Ga<sub>2</sub>BaSi<sub>2</sub>O<sub>8</sub> (C2/c, No. 15)
functional: r2SCAN0
static permittivity: 7.5
experiment: Ga2BaSi2O8 (phase not stated): static permittivity = 7.6 (ceramic, microwave frequency)